First-principles data

| formula | functional | remark | result |
|---|---|---|---|
| individual Ru adatom on Cu(111) in the presence of 0.25 ML of coadsorbed S | GGA-PBEsol | not checked against measurements; a lower route may have been missed; functionals disagree on its spin; the added element's arrangement is assumed | hopping diffusion barrier in the easiest direction 0.897 eV |
| a single Ru adatom on one layer of pseudomorphic Ir on Ru(0001) | RPBE | not checked against measurements; functionals disagree on its spin; the added element's arrangement is assumed | hopping diffusion barrier in the easiest direction 0.289 eV |
| single Cu adatom on Mo(110) with 0.25 ML Ag substituted into the top layer | r2SCAN+rVV10 | not checked against measurements; the added element's arrangement is assumed | hopping diffusion barrier in the easiest direction 0.591 eV; barrier for exchange with a surface atom 0.526 eV |
| Pd adatom on W(211) | GGA-PBEsol | the same calculation in r2SCAN+rVV10 missed its lab check on barriers; the search for paths was incomplete | hopping diffusion barrier in the easiest direction 0.341 eV; hopping diffusion barrier in the second easiest direction 1.135 eV |